Simulation summary

crystal  symmetry  case  method  remark  result
isolated Si⁰–Tc⁰ atom pair  -  ΔE = E_pair − ΣE_atom, lowest electronic state identified  scalar-relativistic CCSD(T)  not checked against measurements  interaction energy (1.1 Å apart) 63.26 eV; interaction energy (1.2 Å apart) 39.46 eV; interaction energy (1.3 Å apart) 24.07 eV; interaction energy (1.4 Å apart) 14.28 eV; interaction energy (1.5 Å apart) 7.707 eV; interaction energy (1.6 Å apart) 3.300 eV
gallium arsenide (GaAs)  -  O_As-Si_As pair, net charge 0 e  r2SCAN meta-GGA  such values missed their lab check, which had only other elements; one k-point can split like atoms by about 0.3 eV  initial-state Ga 2p binding-energy shift from the perfect crystal (one atom 1.9 Å from the defect's centre) 0.16 eV; initial-state Ga 2p binding-energy shift from the perfect crystal (mean over 2 atoms 2.8 Å from the defect's centre) 0.61 eV; initial-state Ga 2p binding-energy shift from the perfect crystal (mean over 2 atoms 3.2 Å from the defect's centre) -0.46 eV; initial-state Ga 2p binding-energy shift from the perfect crystal (one atom 3.9 Å from the defect's centre) 0.65 eV; initial-state Ga 2p binding-energy shift from the perfect crystal (one atom 4.4 Å from the defect's centre) -0.38 eV
a-InGaZnO (In:Ga:Zn = 2:1:1)  -  H atom (of a hydroxyl; nearest O at 0.985 and 1.73 Å; its O has Zn at 1.98 Å (which has 5 O), In at 2.06 Å (5 O)) at interstitial H (charge +1; as a hydroxyl; nearest metals Zn at 2.5 Å, In at 2.5 Å, In at 2.6 Å, Ga at 2.7 Å and In at 3.1 Å)  HSE06 on r2SCAN geometries  such values missed their lab check, which had only other elements; a learned potential made the glass  quadrupole coupling C_Q of ²H 0.226 MHz; field-gradient asymmetry η 0.10
gas-phase ion-pair formation e⁻ + SeH(OEt) → SeH⁻ + OEt⁺ (rearranged) + e⁻  -  -  r2SCAN-D4//ωB97X-D3(BJ)  not checked against measurements  thermochemical threshold energy at 0 K 6.28 eV
gas-phase dissociative ionization e⁻ + TiF2(NMe2) → TiF(NMe2) + F⁺ + 2 e⁻  -  -  ωB97M-V//ωB97X-D3(BJ)  not checked against measurements  thermochemical threshold energy at 0 K 23.96 eV
ZnInGaO4  R3m  Co on Ga's site, ordered model, neutral, 2 unpaired electrons, 1e20 defects/cm³, averaged over directions  r2SCAN + T-matrix and Boltzmann transport  this method missed its lab check; leaves out scattering by the defect's spin or reorientation; the real, disordered material conducts heat much less well; probably a little high, from the phonon mesh  reduction of the lattice thermal conductivity at 300 K 1.9 %; added thermal resistivity at 300 K 0.78 m K/kW
clean tungsten (110) surface  -  bis(cyclopentadienyl)dimethylhafnium adsorbed on a full inhibitor layer of aniline (bound by aniline → C6H6N* + ½ H2; 2.0 per nm²), less one molecule per cell,, slab cell with a surface area of 1.48 nm²  r2SCAN+rVV10  -  shortest distance from the molecule's C to the surface's W 2.16 Å; height of the precursor's Hf above the undisturbed layer's top heavy atom 1.9 Å; net Bader charge of the adsorbed molecule -1.21 e
bixbyite indium oxide  Ia-3, #206  Zn_In-H_i pair, q = +1, S = 1/2, 6-fold coordinated In site with a mean O–In distance of 2.19 Å, approximate C1 symmetry  PBEsol on HSE06 geometries  -  net spin on all the H atoms 0.00 electrons; net spin on all the In atoms -0.02 electrons; net spin on all the O atoms 1.00 electrons; net spin on all the Zn atoms 0.02 electrons
monoclinic hafnium oxide  -  Mo_Hf, net spin moment: 0 μB for charge +2, 1 μB for charge +1  HISS  such values missed their lab check  relaxation energy (charge +2, from the geometry of charge +1) 0.98 eV; Huang Rhys factor (charge +2, from the geometry of charge +1) 19; effective phonon energy (charge +2, along the +2/+1 configuration coordinate) 44 meV; relaxation energy (charge +1, from the geometry of charge +2) 1.07 eV; Huang Rhys factor (charge +1, from the geometry of charge +2) 21; effective phonon energy (charge +1, along the +2/+1 configuration coordinate) 44 meV
amorphous SiO2 with one OH group to six Si (modelled as Si36O75H6)  -  one N2 molecule, at one cell's bottleneck, in a ring of 10 Si and 10 O atoms, centred 2.31 Å from the nearest atom of the undisturbed glass, closest contact N to O 2.62 Å  r2SCAN+rVV10  the glass is a bond-switching model; the top is approximate, as no saddle converged  length of the hop over the barrier 3.9 Å; largest net move of an atom of the glass in the hop over the barrier 0.7 Å; barrier of that single hop from its shallower side (at coarser settings) 0.21 eV; barrier of that single hop from its deeper side (at coarser settings) 0.26 eV
AuCu3-type YTl3  Pm-3m  r2SCAN structure  LAK  -  product ρλ of resistivity and mean free path (constant mean free path) 11.8 ×10⁻¹⁶ Ω m²
CCHCHCHCC on Ir(111) with 5.8 preadsorbed O atoms per nm²  -  lateral cell area: 1.03 nm²  rev-vdW-DF2  -  shortest bond from adsorbate C to surface Ir 1.98 Å; longest C-C bond length within the adsorbate 1.42 Å; C-H bond length within the adsorbate 1.09 Å
gaseous ZrCl3(OAc)  -  -  PBE0-D3(BJ)  -  shortest Zr-Cl distance (centre to ligand) 2.326 Å; longest Zr-Cl distance (centre to ligand) 2.340 Å; shortest Zr-O distance (centre to ligand) 2.152 Å; longest Zr-O distance (centre to ligand) 2.202 Å; intrinsic atomic orbital charge on the central Zr 1.42 e; Bader charge on the central Zr 2.48 e
3C-silicon carbide  F-43m, #216  Pd_C  r2SCAN meta-GGA  -  unpaired electrons (charge +2) 0.0; unpaired electrons (charge +1) 1; unpaired electrons (charge 0) 0.0; local moment on the Pd atom (charge +1, in its PAW sphere) 0.04 μB
AlMe2Cl adsorbed on fluorinated monoclinic ZrO2(001), with 7.5 bridging F per nm²  -  coverage 0.93 × 10¹⁴ cm⁻², molecular state  ωB97M-V//r2SCAN+rVV10  not checked against measurements  adsorption energy (against half a free [AlMe2Cl]2 molecule) -1.40 eV
aqueous conversion of [NbO2(OH)3]²⁻ (distorted trigonal bipyramidal, singlet) to [NbO(OH)5]²⁻ (octahedral, singlet)  -  stoichiometry completed with H₂O(l)  PBE0-D3(BJ)/SMD//B3LYP-D4 with no outer waters  not checked against measurements  standard Gibbs energy change at 25 °C 14.0 kJ/mol